| compound | case | method | minimum Ta–Al interatomic distance in charge state +2 [Å] | minimum Ta–Al interatomic distance in charge state +1 [Å] | minimum Ta–Al interatomic distance in charge state 0 [Å] |
|---|---|---|---|---|---|
| AlAs | Taᵢ defect | hybrid DFT (HSE06) | 2.67 | 2.56 | 2.54 |